First-principles data

* SrHfBr₂ (P3̄m1): PET-MAD-S 1.6 (machine-learned potential) heat of formation -0.81 eV atom⁻¹
* Ga₄Sb₃Bi (Cc): DFT-PBEsol heat of formation -0.08 eV atom⁻¹
* TiTaC2 (R-3m): DFT-PBEsol heat of formation -0.85 eV atom⁻¹
* LaPbAlTiO₆ (P4/nmm): DFT-r2SCAN heat of formation -3.10 eV atom⁻¹
* WSnC2 (P3m1): DFT-PBE heat of formation 0.82 eV atom⁻¹
* Li2NaBi (Fm-3m): SCAN heat of formation -0.57 eV atom⁻¹
* Na₄HgAs₂ (R3̄m): DFT-r2SCAN heat of formation -0.52 eV atom⁻¹
* Ru2Al3 (I4/mmm): DFT-PBE heat of formation -0.69 eV atom⁻¹
* ScGaAl2O6 (Cm): MACE-MPA-0 (machine-learned potential) heat of formation -2.98 eV atom⁻¹
* HgAl2S4 (Fd-3m): MACE-MPA-0 (machine-learned potential) heat of formation -0.81 eV atom⁻¹
* HfZr₂NbSe₈ (Pmm2): SevenNet-l3i5 (machine-learned potential) heat of formation -0.91 eV atom⁻¹
* ordered Nb₀.₇₅Ta₀.₂₅C (R3̄m): PET-OMat-S (machine-learned potential) heat of formation -0.55 eV atom⁻¹
* ordered In₀.₅Ga₀.₂₅Al₀.₂₅P (Pmm2): DFT (LDA) (remark: doubtful: it includes the strain energy of another functional's geometry) heat of formation -0.33 eV atom⁻¹
* In₃Na₅O₄ (Cm): DFT-PBEsol heat of formation -0.91 eV atom⁻¹
* MoVN₂ (P4/mmm): DFT (LDA) (remark: doubtful: it includes the strain energy of another functional's geometry) heat of formation -1.16 eV atom⁻¹
* LiAgCuTe₂ (C2/m): DFT-PBEsol heat of formation -0.07 eV atom⁻¹